Simulation summary

LAK gives BaIn2 [Fd-3m] a heat of formation of -0.55 eV atom⁻¹.
LAK predicts that VAlC2 [P3m1] has a heat of formation of -0.02 eV atom⁻¹.
HISS gives Hf2SiGeO8 [I-4m2] a cell volume per atom of 11.1 Å3/atom.
DFT (r2SCAN) predicts that MgTiSiO5 [Cc] has a heat of formation of -3.11 eV atom⁻¹.
DFT (r2SCAN) predicts that wurtzite indium arsenide (uniaxial ε_[0001] = +1.6%, ε⊥ = 0) has a softest optical mode frequency at q = 0 (negative if unstable) of 43.92 1/cm.
DFT-PBEsol gives W2Al [I4/mmm] a cell volume per atom of 15.4 Å3/atom.
DFT (r2SCAN) gives dhcp palladium (remark: without LO-TO splitting) a maximum zone-center phonon frequency (no LO-TO splitting) of 219 1/cm.
hybrid DFT (HSE06) gives Al6As5Sb [P3m1] ((0001)-plane biaxial strain: +3%, cell clamped out of plane) a computed bandgap of 1.31 eV.
MS1 gives LuAlTa2O8 [Cmmm] (in the unit cell of ScAlTa2O8) a computed smallest direct gap of 2.725 eV.
DFT (LDA) predicts that Rb2LaBiTe2S2 [P2/m] has an electron band mass of 0.22 m_e.
PET-OMat-S (machine-learned potential) predicts that Ni3In [P63/mmc] (+4.5% biaxial strain in the (11-20) plane, other dimensions held) has a softest optical mode frequency at q = 0 (negative if unstable) of 70.31 1/cm.
r2SCAN+SOC predicts that Ag2SrSnCl6 [R3] has a cell volume per atom of 27.7 Å3/atom.
DD-RSH-CAM predicts that potassium fluoride [Fm-3m] ((111)-plane biaxial strain: +1.6%, cell clamped out of plane) has a computed bandgap of 12.36 eV. When unstrained KF (rocksalt, Fm-3m) is measured, the band gap is 10.7 eV.
HISS predicts that VMo3N4 [P-6m2] ([0001]–[1-100] shear strain: +2.4%) has an average DOS within approximately ±0.2 eV of the Fermi level of 0.266 states/eV per atom.
hybrid DFT (HSE06) gives Ba2ZrTiN4 [P4mm] (+1.2% (001) biaxial strain) a computed smallest direct gap of 1.952 eV, an elastic strain energy of 3.289 meV per atom and a mean in-plane stress (negative in compression) of 2.585 GPa.
MS-PBEl gives Mg3ZrIr4 [Im-3m] a computed bandgap of 0.00 eV.
DFT-PBEsol predicts that Co6Zn3SnPb2 [Immm] has a computed bandgap of 0.00 eV.
M05-2X gives SrGaTaSe5 [C2/c] a computed bandgap of 2.46 eV.
hybrid DFT (HSE06) predicts that Hf2Ge [I4/mcm] has a cell volume per atom of 19.3 Å3/atom.
DFT (r2SCAN) gives CaIr2SiPb [I4mm] (in the unit cell of CaIr2SiGe) an average DOS within approximately ±0.2 eV of the Fermi level of 0.247 states/eV per atom.
PET-MAD-S 1.6 (machine-learned potential) gives Y2AgAu3In2 [P-4m2] an isotropic aggregate VS of 1.248 km s⁻¹ and a ΘD (elastic) of 152.1 K.
hybrid DFT (HSE06) gives PtCu2Al [I-4m2] a softest optical mode frequency at q = 0 (negative if unstable) of 104.8 1/cm.
DFT (r2SCAN) predicts that Ru2CoAl3 [P4/mmm] has a heat of formation of -0.65 eV atom⁻¹.
PET-OMAD-S (machine-learned potential) predicts that ordered Nb0.5Ta0.5C [P4mm] has a stiffness matrix element C44 of 109.7 GPa, a Hill-averaged Poisson ratio of 0.283, a longitudinal acoustic velocity (polycrystalline average) of 6.598 km s⁻¹, an isotropic aggregate VS of 3.631 km s⁻¹ and a ΘD (elastic) of 542.0 K.
DFT (r2SCAN) gives Cd6ZnSe7 [R3m] a heat of formation of -0.76 eV atom⁻¹.
r2SCAN+D3(BJ) gives GaAlInB2N5 [Cm] (remark: doubtful: it includes the strain energy of another functional's geometry) a heat of formation of -0.68 eV atom⁻¹.
MACE-MPA-0 (machine-learned potential) predicts that ordered GaP0.6As0.4 [Cm] has a ΘD (elastic) of 360.4 K.
DSH gives AlPS3Se [P1] a computed smallest direct gap of 3.883 eV.
Stillinger-Weber (force field) gives Cd5SSe2Te2 [R3m] a bulk modulus K of 49 GPa.
SG4 predicts that Ti2Co2NiAl [P2/m] has an average DOS within approximately ±0.4 eV of the Fermi level of 0.895 states/eV per atom.
TASK gives cesium silver bismuth bromide double perovskite (at 2 GPa) an electron band mass of 0.30 m_e.
DFT-PBEsol predicts that ε-Ti2N [P42/mnm] (+0.75% uniaxial strain along [110]) (remark: without LO-TO splitting) has a maximum zone-center phonon frequency (no LO-TO splitting) of 657 1/cm.